{"formula": "orthorhombic AlZnSbSe", "sg": "Pmm2, orthorhombic", "xc": "r2SCAN+rVV10", "electron density-of-states effective mass [m₀]": 0.18, "electron effective mass in the lightest direction [m₀]": 0.15, "heaviest principal electron mass [m₀]": 0.26, "energy of the next band above the CBM at the same k-point, relative to the CBM [eV]": 1.33, "valence-band DOS effective mass [m₀]": 0.80, "smallest principal effective mass of holes [m₀]": 0.12}
{"formula": "V2BeBP", "sg": "P-6m2", "xc": "r²SCAN", "atomic volume [A^3/atom]": 10.4}
{"formula": "orthorhombic beryllium silicon nitride", "xc": "BSE on r2SCAN", "linear dichroism at the Be 1s absorption edge [Mb]": 3.5, "E_CBM − E_peak for the first Be K-edge XANES peak (BSE) [eV]": 0.6}
{"formula": "trigonal Cu2BaS2", "sg": "P-3m1, trigonal", "xc": "r2SCAN, of the electrons alone", "birefringence": 0.196, "RI": 2.885}